Simulation summary

We ran LDA on TiSHCl (R3m) (+1.6% biaxial strain in the (0001) plane, other dimensions held) and found that its computed band gap is 1.11 eV.
We ran HSE06 on Cu2FeNiZr8 (P422) ([001], [110] shear strain component = +5.4%) and found that its computed band gap is 0.00 eV.
We ran PBE0 on BaCaS4Sr2 (Cmmm) ((001) biaxial strain, ε = -3%) (remark: doubtful: the step to a band edge, which was taken from another method's bands, may not hold here) and found that its computed band gap is 3.81 eV.
When VWRh10 (Imm2) is calculated with r2SCAN, the computed band gap is 0.00 eV.
We ran HSE06 on B2InN3 (P63/m) and found that its computed band gap is 3.12 eV.
Experimentally, unstrained Pu (γ, orthorhombic, Fddd) has a band gap of 0 eV (metallic, no gap). When Pu (Fddd) (+3.6% biaxial strain in the (010) plane) is calculated with HISS (remark: doubtful: it relaxed to a cell whose proportions differ from the given one's by over 8%), the computed band gap is 0.00 eV.
We ran PBEsol on GeIn2O6Pt (R3) (+2.4% uniaxial strain parallel to [0001]) and found that its computed band gap is 0.00 eV.
When BaLa2O4 (Cmcm) is calculated with vdW-DF-C09, the computed band gap is 2.53 eV.
We ran HSE06+D3 on C20H10N2 (P-1) (at 6 GPa) (remark: doubtful: the cell isn't fully relaxed) and found that its computed band gap is 1.15 eV.
We ran r2SCAN on ZrTi3Co2Ni2Ge4 (Pm) (at 1.5 GPa) and found that its computed band gap is 0.00 eV.
We ran HSE06 on LaIn2 (P6/mmm) and found that its computed band gap is 0.00 eV.
When CaF6Ti (Fm-3m) (+2% equibiaxial strain in (001), other strain components zero) is calculated with r2SCANh, the computed band gap is 6.42 eV.